Simulation summary

r2SCAN run on Li₁₅Pb₄(111) slab [I4̄3d] finished: adsorption energy of whole NH3 in r2SCAN = -0.83 eV
r2SCAN run on CoAsP(100) slab [P2₁/c] finished: adsorption energy of whole NH3 in r2SCAN = -0.83 eV